Within PET-MAD-S 1.6 (machine-learned potential), Mo3Nb2Ta in Amm2 (remark: without LO-TO splitting) is found to have a maximum zone-center phonon frequency (no LO-TO splitting) of 218 cm^-1.
Within DFT-HSE06, C2PTi3 in P63/mmc (remark: without LO-TO splitting) is found to have a maximum zone-center phonon frequency (no LO-TO splitting) of 674 cm^-1.
Au2BiIn2Sb in P-4m2 was studied in DFT-HSE06 (remark: without LO-TO splitting), where its maximum zone-center phonon frequency (no LO-TO splitting) equals 132 cm^-1.
CsLiMnTe2 in I-4m2 was studied in HSEsol (remark: not the ground state; without LO-TO splitting), where its maximum zone-center phonon frequency (no LO-TO splitting) equals 319 cm^-1.
Within DFT-HSE06, Ta3Rh5 in Cmmm (remark: without LO-TO splitting) is found to have a maximum zone-center phonon frequency (no LO-TO splitting) of 220 cm^-1.
LaNaSe4Sr2 in P2/m was studied in DFT-PBEsol (remark: without LO-TO splitting), where its maximum zone-center phonon frequency (no LO-TO splitting) equals 178 cm^-1.
AuInS2 in R-3m was studied in PET-OMAD-S (machine-learned potential) (remark: without LO-TO splitting), where its maximum zone-center phonon frequency (no LO-TO splitting) equals 418 cm^-1.
Within DFT-HSE06, L10 AuCu in P4/mmm (-1% uniaxial strain along [110]) (remark: without LO-TO splitting) is found to have a maximum zone-center phonon frequency (no LO-TO splitting) of 187 cm^-1.